First-principles data

Calculations on gaseous CHI (name: iodomethylene) with binary-encounter-Bethe (BEB) theory on Hartree-Fock orbitals with an ωB97M-V threshold (remark: not checked against measurements; a ground state's spin is unsure) yield a peak total electron-impact ionization cross section of 7.56 Å² and an electron energy at the peak of the ionization cross section of 59 eV. With binary-encounter-Bethe (BEB) theory on Hartree-Fock orbitals with an ωB97M-V threshold, we obtain for gaseous GaCl(OEt) (name: chloro(ethoxo)gallium) (remark: not checked against measurements) a peak total electron-impact ionization cross section of 12.5 Å² and an electron energy at the peak of the ionization cross section of 78 eV. With binary-encounter-Bethe (BEB) theory on Hartree-Fock orbitals with an ωB97M-V threshold, we obtain for gaseous TiH3(SH) (name: trihydrido(sulfanyl)titanium) (remark: not checked against measurements; Hartree-Fock's electronic state may differ from DFT's) a peak total electron-impact ionization cross section of 8.64 Å² and an electron energy at the peak of the ionization cross section of 66 eV. Calculations on gaseous HfCl3(dmp) (name: trichloro(3-dimethylaminopropyl)hafnium) with binary-encounter-Bethe (BEB) theory on Hartree-Fock orbitals with an ωB97M-V threshold (remark: not checked against measurements; Hartree-Fock's electronic state may differ from DFT's) yield a peak total electron-impact ionization cross section of 27.3 Å² and an electron energy at the peak of the ionization cross section of 74 eV. Calculations on gaseous CuCp(PH3) (name: (cyclopentadienyl)(phosphine)copper) with binary-encounter-Bethe (BEB) theory on Hartree-Fock orbitals with an ωB97M-V threshold (remark: not checked against measurements; Hartree-Fock's electronic state may differ from DFT's) yield a peak total electron-impact ionization cross section of 17.2 Å² and an electron energy at the peak of the ionization cross section of 84 eV. Calculations on gaseous MnCl(CO)4 (name: tetracarbonylchloromanganese) with binary-encounter-Bethe (BEB) theory on Hartree-Fock orbitals with an ωB97M-V threshold (remark: not checked against measurements; its ionization threshold is unsure; Hartree-Fock's electronic state may differ from DFT's) yield a peak total electron-impact ionization cross section of 15.8 Å² and an electron energy at the peak of the ionization cross section of 96 eV. Calculations on gaseous GaCl3(PH3) (name: trichloro(phosphine)gallium) with binary-encounter-Bethe (BEB) theory on Hartree-Fock orbitals with an ωB97M-V threshold (remark: not checked against measurements) yield a peak total electron-impact ionization cross section of 16.1 Å² and an electron energy at the peak of the ionization cross section of 70 eV. With binary-encounter-Bethe (BEB) theory on Hartree-Fock orbitals with an ωB97M-V threshold, we obtain for gaseous Mo(OMe)4 (name: tetramethoxomolybdenum) (remark: not checked against measurements; its ionization threshold is unsure; Hartree-Fock's electronic state may differ from DFT's; a ground state's spin is unsure) a peak total electron-impact ionization cross section of 21.8 Å² and an electron energy at the peak of the ionization cross section of 85 eV. Calculations on gaseous Ru(PMe3) (name: (trimethylphosphine)ruthenium) with binary-encounter-Bethe (BEB) theory on Hartree-Fock orbitals with an ωB97M-V threshold (remark: not checked against measurements; Hartree-Fock's electronic state may differ from DFT's) yield a peak total electron-impact ionization cross section of 17.8 Å² and an electron energy at the peak of the ionization cross section of 68 eV. Calculations on gaseous Sn(O)H (name: hydridooxotin) with binary-encounter-Bethe (BEB) theory on Hartree-Fock orbitals with an ωB97M-V threshold (remark: its ionization threshold is unsure) yield a peak total electron-impact ionization cross section of 5.61 Å². With binary-encounter-Bethe (BEB) theory on Hartree-Fock orbitals with an ωB97M-V threshold, we obtain for gaseous SbI3 (name: antimony triiodide) (remark: not checked against measurements) a peak total electron-impact ionization cross section of 19.9 Å² and an electron energy at the peak of the ionization cross section of 53 eV. With binary-encounter-Bethe (BEB) theory on Hartree-Fock orbitals with an ωB97M-V threshold, we obtain for gaseous ZnEtI (name: ethyliodozinc) (remark: not checked against measurements) a peak total electron-impact ionization cross section of 13.6 Å² and an electron energy at the peak of the ionization cross section of 64 eV.